First-principles data

optB88-vdW predicts that Fe₅Ir(110) [#123] (t_film = 7.9 Å) has a density of states within about 0.2 eV of the Fermi level of 1.067 states/eV per atom, a spin polarisation near the Fermi level of -9.42 % and a largest spin moment on one atom of 2.934 μB.